DFT results

intermetallic Os<sub>2</sub>FeSn in Fm-3m, No. 225 | r2SCAN | electronic DOS in a window of about ±0.2 eV centered on the Fermi energy: 0.538 states/eV per atom | average band velocity magnitude at E<sub>F</sub>: 4.401 10⁵ m/s | near-E<sub>F</sub> spin polarization: 42.56 % | maximum local spin moment: 3.269 μB
Zr2FeB2 in P4/mbm, +1.2% shear strain between [001] and [100] | WC | electronic DOS in a window of about ±0.2 eV centered on the Fermi energy: 0.380 states/eV per atom | near-E<sub>F</sub> spin polarization: -0.79 % | maximum local spin moment: 0.426 μB
strontium copper arsenide SrCu<sub>4</sub>As<sub>2</sub> in R-3m, No. 166 | r2SCAN | electronic DOS in a window of about ±0.2 eV centered on the Fermi energy: 0.194 states/eV per atom
lanthanum gold mercury germanide La<sub>2</sub>Au<sub>4</sub>HgGe in R-3m, No. 166 | PBEsol+D3(BJ) | electronic DOS in a window of about ±0.2 eV centered on the Fermi energy: 0.441 states/eV per atom
intermetallic Fe<sub>4</sub>Ni<sub>3</sub> in Immm, No. 71 | PBEsol | electronic DOS in a window of about ±0.2 eV centered on the Fermi energy: 0.733 states/eV per atom | near-E<sub>F</sub> spin polarization: -40.15 % | maximum local spin moment: 2.552 μB
rhodium silicide Rh<sub>3</sub>Si<sub>2</sub> in P-3m1, No. 164 | PBEsol | electronic DOS in a window of about ±0.2 eV centered on the Fermi energy: 0.237 states/eV per atom
intermetallic RuNiAl<sub>2</sub> in P4/mmm, No. 123, -3% biaxial strain in the (001) plane, other dimensions held | PBE | electronic DOS in a window of about ±0.2 eV centered on the Fermi energy: 0.334 states/eV per atom | average band velocity magnitude at E<sub>F</sub>: 5.555 10⁵ m/s
L10 FeNi in P4/mmm, No. 123, +1.5% uniaxial strain along [001], other dimensions held | LDA | electronic DOS in a window of about ±0.2 eV centered on the Fermi energy: 0.703 states/eV per atom | average band velocity magnitude at E<sub>F</sub>: 4.119 10⁵ m/s | near-E<sub>F</sub> spin polarization: -34.80 % | maximum local spin moment: 2.571 μB; vs experimental value: unstrained Fe0.5Ni0.5 (alloy, Fm-3m): ordered moment 2.54 μB (single crystal, for Fe, 300 K, disordered, neutron scattering)